According to r²SCAN on r²SCAN+rVV10 geometries, an O atom (bonded to C, and to Al of the surface) of intact adsorbed acetic acid on amorphous Al2O3 with a surface OH density of 7.2 nm⁻² (adsorbate coverage of 0.90 per nm²) (remark: one small patch, and a learned potential made the glass; the surface is metastable, as it has a lower form) has a Bader charge on O in the ground state of -1.33 e, a Bader charge of O with the core hole (hole charge included) of -0.76 e and a ΔN_Bader of the adsorbate (core-hole state minus ground state, overestimates charge transfer) of 0.12.
At the harmonic transition-state theory on rev-vdW-DF2 level, the reaction Ni(tmeda)Cl2* → Ni(CH3N(CH3)CH2CHN(CH3)CH3)Cl2* + H* on Ni-terminated δ-Ni2Si(100) (axes b < a < c) (tmeda: tetramethylethylenediamine) (remark: this method missed its lab check on barriers) shows a log10 kf(200 °C) in s⁻¹ of 8.5, a log10 kf(300 °C) in s⁻¹ of 9.6, a log10 kf(400 °C) in s⁻¹ of 10.4, a log10 of the reverse rate constant in s⁻¹ at 300 °C, per site at unit coverages of -0.1 and a base-10 logarithm of the reactive sticking coefficient at 300 °C of 0.0.
At the rev-vdW-DF2//r²SCAN+rVV10 level, the ligand transfer F* + Hhfac → hfac* + HF, which hands hfac to a top Hf atom (originally bonded to 5 F and 1 O) on F-covered amorphous HfO2 (6.7 F atoms/nm²) (periodic surface cell, 1.19 nm² in area) (remark: r2SCAN+rVV10 missed its lab check on barriers; a higher saddle may lie on the way; a lower path may exist; one patch of a glass that a learned potential made; the barrier may be largely the molecule's release from another site; the surface is metastable, as it has a lower form) shows an activation energy Ea, referenced to the adsorbed state of 0.98 eV, a ΔETS (relative to the separated reactants) of -0.08 eV, an ETS − E_products(ads) of 0.07 eV and a max_(i<j) (Ej − Ei) along the reaction path, including desorption of 0.98 eV.
At the rev-vdW-DF2 level, SiFN(CH3)2* → SiN(CH3)2* + F* on Co/Si-terminated CoSi(100) (remark: not checked against measurements) shows a reaction energy at infinite separation of the adsorbed species of 0.64 eV.
According to ωB97M-V/SMD//B3LYP-D4 with no outer waters, aqueous [Cu(NH3)(H2O)2]⁺ (distorted T-shaped, singlet) has a copper–ammonia Wiberg bond order of 0.27, a smallest WBI between Cu and a coordinated water molecule of 0.06 and a max. WBI(Cu–OH2) of 0.17.
At the HSE06 on r²SCAN geometries level, an O atom (bonded to 2 In and 1 Ga; 3.24 Å from the defect) at interstitial H (charge +1; as a hydroxyl; nearest metals In at 2.7 Å, In at 2.7 Å, In at 2.9 Å, Ga at 2.9 Å and In at 3.0 Å) in amorphous oxide of In and Ga in the atomic ratio 1:1 (remark: such values missed their lab check; a learned potential made the glass) shows a C_Q(¹⁷O) of 5.45 MHz.
According to PBE0-D3(BJ), gaseous [BMe2Br]2 has a R(B-C), central atom-ligand of 1.554 Å, a R(B-Br), central atom-ligand of 1.950 Å, a q_IAO of the central B of 0.30 e, a Bader charge of the central B atom of 1.93 e and a d(M···M), M = central atom of 3.699 Å.
According to r2SCAN, a Ga atom (bonded to 4 O; 3.76 Å from the defect) at an O vacancy holding one H (charge -1; as H on metal; the missing O was bonded to 1 Ga and 2 Zn; nearest metals Ga at 1.8 Å, Zn at 2.1 Å, Zn at 2.6 Å, In at 2.9 Å and Ga at 3.1 Å) in InGaZnO4 (amorphous, low density, 5.53 g/cm³) (remark: not checked against measurements; a learned potential made the glass; the structure isn't a minimum in HSE06; it may ionize in a larger cell; metals trap two of the electrons, and in HSE06 such forms are almost never as stable as charge +1; includes a lasting rearrangement of the glass; without the cell's charged background, about 0.2 eV higher per unit of positive charge; with the core hole its sign may differ) has an initial-state Ga 1s core-level shift (CLS) from the mean Ga binding energy in the defect-free film of -0.24 eV and a Ga 1s binding energy shift in the initial-state approximation, relative to the same atom without the defect of 0.27 eV.